First-principles data

cuprite Cu₂O, [110] axis strained uniaxially by +2% by PBE -> calculated band gap 0.4 eV; vs expt.: unstrained Cu2O (Pn-3m): band gap 2.1 eV (direct)
Li₂NbSe₂ (Fmm2) by r2SCAN -> density 4.255 g/cm³, mean distance to the nearest neighbour 2.547 Å, lattice constant a 8.266 Å, lattice constant b 8.543 Å, lattice constant c 11.70 Å
Sn₂Pt₂S₇Se (Cm), [010] axis strained uniaxially by -3% by PBE -> lattice constant a 12.77 Å, lattice constant b 7.069 Å, lattice constant c 7.454 Å, density 5.600 g/cm³, mean distance to the nearest neighbour 2.441 Å, shortest distance from Sn to its first shell of neighbours 2.579 Å
EuCo2Al9 (P6/mmm), at 5 GPa by PBEsol (remark: doubtful) -> density of states within about 0.4 eV of the Fermi level 0.451 states/eV per atom, spin polarisation near the Fermi level 53.67 %